DFT results

According to LAK on r2SCAN geometries, an O atom (bonded to 1 In, 1 Ga and 1 Zn; 3.85 Å from the defect) at interstitial H (charge -1; as a hydroxyl; nearest metals Ga at 2.4 Å, Zn at 2.5 Å, Zn at 2.9 Å, Zn at 2.9 Å and Ga at 3.1 Å) in melt-quenched amorphous InGaZnO4 (quench rate 3 K/ps) (remark: such values missed their lab check; a learned potential made the glass; metals trap two of the electrons, and in HSE06 such forms are almost never as stable as charge +1; the sign means little, as η is near 1) has a ¹⁷O quadrupolar coupling constant C_Q of 3.62 MHz.